Mn4CuS8 (space group F-43m) / HSEsol (remark: not the ground state) / largest spin moment on one atom: 3.657 μB
BaLaO (space group No. 129), neutral V_O defect, supercell of 24 atoms / r²SCAN / density of states within about 0.4 eV of the Fermi level: 1.193 states/eV per atom
VSnS3Te (space group No. 156), neutral S_i defect, supercell of 24 atoms / r2SCAN+D3(BJ) / largest shift of a host atom: 0.434 Å
La2Ag3Cu2 (space group C2/m), In substituting for Ag (11-fold site), 1 in 12 / r²SCAN / lattice constant a: 10.31 Å / lattice constant b: 4.160 Å / lattice constant c: 7.100 Å / mean distance from the doped site to its 11 nearest neighbours: 3.123 Å / change in volume per atom: 1.299 %
Ga4AlP2As3 (space group Imm2), neutral As-on-Al antisite, 50-atom cell / WC / calculated widest gap near the Fermi level: 0.516 eV / calculated gap between filled and empty levels: 0.516 eV
CdZn2SeTe2 (space group No. 21), neutral Se_Te defect, supercell of 24 atoms / r2SCAN+SOC / calculated widest gap near the Fermi level: 0.279 eV / calculated gap between filled and empty levels: 0.279 eV
RbTlI2 (11-20) (space group No. 160), 12.3 Å thick layer / HSE06 / calculated smallest direct gap: 3.583 eV
SnTe (space group No. 62), Pb_Sn defect, 1 of 16 replaced / HSE06 (remark: doubtful: it includes the strain energy of another functional's geometry) / substitution energy: -0.3 eV
LaRu2SiAs (100) (space group No. 107), 12.6 Å thick layer / SG4 (remark: doubtful: it includes the strain energy of another functional's geometry) / surface energy: 2.0 J/m2
MgCuSb (space group No. 36), neutral Mg_Sb defect, supercell of 24 atoms / HSE06 / density of states within about 0.4 eV of the Fermi level: 0.148 states/eV per atom
In6O (space group No. 166), F_O defect, 1 of 4 replaced / PBEsol (remark: doubtful) / density of states within about 0.4 eV of the Fermi level: 0.433 states/eV per atom
Ti3MoCo2 (space group No. 123) / r²SCAN / volume: 14 Å³/atom
Mg4Au6InHg (space group No. 10) / PET-MAD-S 1.6 (machine-learned potential) / elastic Debye temperature: 161.1 K
Mg2Au3Bi (110) (space group No. 123), 7.1 Å thick layer / PBEsol / work function: 4.2 eV
MnPt2Al (110) (space group No. 123), 12.1 Å thick layer / LDA (remark: not the ground state; doubtful: it includes the strain energy of another functional's geometry) / surface energy: 2.1 J/m2
Ti6CuAl (space group No. 187), neutral V_Ti defect (site 2 of 2), vs. pure elements, 24 atoms/cell / rVV10 (remark: doubtful: it includes the strain energy of another functional's geometry) / defect formation energy: 1.8 eV
MnIr8 (space group No. 139), Ni_Ir defect (next to 10 Ir and 2 Mn), 1 of 24 replaced / PBEsol / density of states within about 0.4 eV of the Fermi level: 0.916 states/eV per atom / spin polarisation near the Fermi level: 8.65 % / largest spin moment on one atom: 2.084 μB
SrIr2SnSb (space group P4/nmm) / r2SCAN+SOC / density of states within about 0.2 eV of the Fermi level: 0.540 states/eV per atom
Ga8P6AsSb (space group No. 38) / SCAN+rVV10 (remark: doubtful: it includes the strain energy of another functional's geometry) / energy of formation: -0.4 eV/atom
ordered In0.5Ga0.5Se (space group No. 31) / PBEsol / shear modulus (Hill average): 23.16 GPa / Young's modulus (Hill average): 56.96 GPa / Poisson's ratio (Hill average): 0.230 / longitudinal speed of sound in a polycrystal: 3.311 km/s / transverse speed of sound in a polycrystal: 1.962 km/s / elastic Debye temperature: 225.5 K
BaAl2O4 (space group P6322), As substituting for O (5-fold site), 1 in 24 / r²SCAN / lattice constant a: 5.275 Å / lattice constant c: 9.223 Å / mean distance from the doped site to its 2 nearest neighbours: 2.370 Å / change in volume per atom: 6.565 %
CaIn2PbCl6 (space group No. 146) / PBE0-1/3 / calculated widest gap near the Fermi level: 5.450 eV / calculated gap between filled and empty levels: 5.450 eV
ZrNbBi (space group No. 69) / r2SCAN+SOC / volume: 22 Å³/atom
NdP (space group Fm-3m) / HSE06 / calculated band gap: 0.0 eV